First-principles data

crystal & system & method & remark & log10 of the forward rate constant in s⁻¹ (200 °C) & log10 of the forward rate constant in s⁻¹ (300 °C) & log10 of the forward rate constant in s⁻¹ (400 °C) & log10 of the backward rate constant in s⁻¹ (300 °C, per site at unit coverages) \\
\hline
the reaction NH3* → NH2* + H* on Rh(211) precovered with 1.7 hfac per nm² & 1.78 nm² cell, hfac: hexafluoroacetylacetonate & harmonic transition-state theory on RPBE//rev-vdW-DF2 & the layer has a lower arrangement that the search missed; the search may have missed a lower arrangement of the layer & 1.5 & 3.5 & 4.9 & 2.6 \\